Computed values

* hydroxylated beta-Ga2O3 (010) surface with 5.8 terminal and 5.8 bridging OH groups per square nanometre, reaction O-ZnEt* + H2O → O-Zn(OH)* + C2H6 (co-reactant's ligand exchange; following O-H* + ZnEt2 → O-ZnEt* + C2H6; the grafted Zn is bonded to one O and two OH of the surface), 1.37 nm² supercell: r2SCAN+rVV10 bond distance of the new Zn-O bond in the product state 1.92 angstrom
* hydroxyl-terminated α-Al2O3(0001), 15.3 bridging OH per nm², reaction O-H* + O-ZnEt* → (O)2Zn* + C2H6 (later ligand exchange; following O-H* + ZnEt2 → O-ZnEt* + C2H6; the grafted Zn is bonded to one O and two OH of the surface), 1.37 nm² supercell: r2SCAN+rVV10 bond distance of the new Zn-O bond in the product state 1.81 angstrom